DFT results

- amorphous SiC:H dielectric whose H atomic fraction is 42% (represented by Si40C44H60), reaction Si-CH3 + HF → Si-F + CH4 of one molecule with one Si-CH3 bond, at one 1.89 Å bond picked for a low product, with the attacked Si bonded to 4 C, and the leaving C to 3 H and 1 Si at angles of 104°, 109° and 122° to the bond: r²SCAN+rVV10 (remark: not checked against measurements; the glass is a bond-switching model) energy of the pre-reaction complex relative to the gas-phase molecule and the bare glass -0.45 eV
- non-crystalline SiOCN with 11 atom % H (represented by Si40O40N18C10H14), reaction Si-N + NH3 → Si-NH2 + H-N of one molecule with one Si-N bond, single representative site, bond length 1.77 Å, nearest neighbors 1 O, 2 N and 1 C for the attacked Si and 3 Si for the leaving N, Si–N–Si angles of 107° and 122° with the breaking bond: r²SCAN on r²SCAN+rVV10 geometries (remark: not checked against measurements; the glass is a bond-switching model; other bonds change too) energy of the pre-reaction complex relative to the gas-phase molecule and the bare glass 1.84 eV
- hydrogenated amorphous silicon carbon nitride (SiCN:H) with 39 at.% H (model composition Si36N22C28H54), reaction Si-H + HBr → Si-Br + H2 of one molecule with one Si-H bond, one representative bond, length 1.47 Å, reacting Si center with 1 H and 3 N neighbors, departing H with 1 Si: PBE0-D3(BJ) on r²SCAN+rVV10 geometries (remark: not checked against measurements; the glass is a bond-switching model) energy of the pre-reaction complex relative to the gas-phase molecule and the bare glass -0.55 eV
- Si32C16O48H32 supercell representing OSG (SiCOH) with one CH2 bridge per three oxygen bridges, reaction Si-C + HF → Si-F + H-C of one molecule with one Si-C bond, one bond chosen as representative, 1.86 Å long, coordination 2 O + 2 C at the attacked Si and 2 H + 2 Si at the leaving C, angles to the bond at that C 107°, 110°, 115°: r²SCAN+rVV10 (remark: not checked against measurements; the glass is a bond-switching model) energy of the pre-reaction complex relative to the gas-phase molecule and the bare glass -0.53 eV
- hydrogenated amorphous silicon carbon nitride (SiCN:H) with 21 at.% H (model composition Si46N32C26H28), reaction Si-N + HF → Si-F + H-N of one molecule with one Si-N bond, for one typical Si–N bond of length 1.79 Å, Si bound to 3 N and 1 C, departing N bound to 3 Si, Si–N–Si angles of 116° and 120° to this bond: r²SCAN on r²SCAN+rVV10 geometries (remark: not checked against measurements; the glass is a bond-switching model; this glass's gap and easiest reactions may be those of defects) energy of the pre-reaction complex relative to the gas-phase molecule and the bare glass -0.56 eV
- Si27C18O45H54 model of porous organosilicate glass (SiCOH) with two methyls for every three silicon atoms, reaction Si-CH3 + NH3 → Si-NH2 + CH4 of one molecule with one Si-CH3 bond, attack on Si bonded to 3 O and 1 C, cleaving one 1.84 Å bond to C that carries 3 H and 1 Si, at 109°, 112° and 112° to that bond, site chosen for low TS energy: r²SCAN+rVV10 (remark: not checked against measurements; the glass is a bond-switching model) energy of the pre-reaction complex relative to the gas-phase molecule and the bare glass -0.29 eV
- FSG dielectric (SiOF) with [F] = 7 at.% (Si36F8O68), reaction Si-F + HF → Si-F + HF of one molecule with one Si-F bond, one typical 1.58 Å bond, first coordination shell of the target Si: 1 × F at 1.58 Å and 3 × O at 1.60, 1.61, 1.61 Å, leaving F 1-fold coordinated by Si: r²SCAN+rVV10 (remark: not checked against measurements; the glass is a bond-switching model) energy of the pre-reaction complex relative to the gas-phase molecule and the bare glass -0.43 eV
- low-k organosilicate glass (SiCOH) with a 1:3 CH3:Si ratio (Si30C10O55H30 supercell), reaction Si-O + HF → Si-F + H-O of one molecule with one Si-O bond, for one 1.63 Å Si–O bond chosen for its low-energy transition state, attacked Si coordinated by 4 O, leaving O by 2 Si, Si–O–Si angle 127°: PBE0-D3(BJ) on r²SCAN+rVV10 geometries (remark: not checked against measurements; the glass is a bond-switching model) energy of the pre-reaction complex relative to the gas-phase molecule and the bare glass -0.50 eV
- organosilicate glass (SiCOH) with CH3/Si = 1 (Si22C22O33H66 model), reaction Si-O + H2O → Si-OH + H-O of one molecule with one Si-O bond, single reaction site chosen for low E_TS and low E_product, 1.65 Å bond, first shell of attacked Si: 3 O and 1 C, of leaving O: 2 Si, θ(Si–O–Si) = 128°: r²SCAN on r²SCAN+rVV10 geometries (remark: not checked against measurements; the glass is a bond-switching model) energy of the pre-reaction complex relative to the gas-phase molecule and the bare glass -0.28 eV
- a-Si2N2O, reaction Si-N + NH3 → Si-NH2 + H-N of one molecule with one Si-N bond, for one typical Si–N bond of length 1.69 Å, Si bound to 1 O and 3 N, departing N bound to 3 Si, Si–N–Si angles of 90° and 156° to this bond: r²SCAN on r²SCAN+rVV10 geometries (remark: not checked against measurements; a learned potential made the glass) energy of the pre-reaction complex relative to the gas-phase molecule and the bare glass 1.26 eV
- SiOₓ glass (x = 1.75, simulated as Si40O70), reaction Si-O + HF → Si-F + H-O of one molecule with one Si-O bond, attack on Si bonded to 4 O, cleaving one typical 1.62 Å bond to O that bridges 2 Si at 125°: r²SCAN+rVV10 (remark: not checked against measurements; the glass is a bond-switching model) energy of the pre-reaction complex relative to the gas-phase molecule and the bare glass -0.48 eV
- phosphorus-doped oxide (PSG) with 1 P per 8 Si (Si32P4O74 cell), reaction P=O + H2O → P(OH)-OH of one molecule with one P=O bond, one reaction site chosen for a low transition state: 1.45 Å double bond, attacked P 4-fold coordinated by O, doubly bonded O coordinated to 1 P: rev-vdW-DF2 on r²SCAN+rVV10 geometries (remark: not checked against measurements; the glass is a bond-switching model) energy of the pre-reaction complex relative to the gas-phase molecule and the bare glass -0.38 eV
- a-Zr2Al2O7, reaction Al-O + NH3 → Al-NH2 + H-O of one molecule with one Al-O bond, at a representative 1.96 Å Al–O bond, with the attacked Al coordinated by 5 O, and the leaving O by 1 Al and 2 Zr at 102° and 139° to that bond: PBE0-D3(BJ) on r²SCAN+rVV10 geometries (remark: not checked against measurements; a learned potential made the glass; other bonds change too; the search is unsure in glasses with a metal) energy of the pre-reaction complex relative to the gas-phase molecule and the bare glass 0.97 eV
- amorphous HfSiO4, reaction Si-O + H2 → Si-H + H-O of one molecule with one Si-O bond, at one 1.65 Å bond picked as typical, with the attacked Si bonded to 4 O, and the leaving O to 1 Si and 2 Hf at angles of 95° and 127° to the bond: PBE0-D3(BJ) on r²SCAN+rVV10 geometries (remark: not checked against measurements; a learned potential made the glass; the search is unsure in glasses with a metal) energy of the pre-reaction complex relative to the gas-phase molecule and the bare glass -0.10 eV
- a-SiO2, reaction Si-O + CH3OH → Si-OCH3 + H-O of one molecule with one Si-O bond, attack on Si bonded to 4 O, cleaving one typical 1.61 Å bond to O that bridges 2 Si at 158°: PBE0-D3(BJ) on r²SCAN+rVV10 geometries (remark: not checked against measurements; a learned potential made the glass) energy of the pre-reaction complex relative to the gas-phase molecule and the bare glass -0.26 eV
- a-Si:H (10% H, H12Si108 cell), reaction Si-H + H2O → Si-OH + H2 of one molecule with one Si-H bond, at one 1.5 Å bond picked for a low transition state, with the attacked Si bonded to H at 1.50, Si at 2.30, Si at 2.32 and Si at 2.32 Å, and the leaving H to 1 Si: PBE0-D3(BJ) on r²SCAN+rVV10 geometries (remark: not checked against measurements; a learned potential made the glass; some cells of the glass have a lower form) energy of the pre-reaction complex relative to the gas-phase molecule and the bare glass -0.44 eV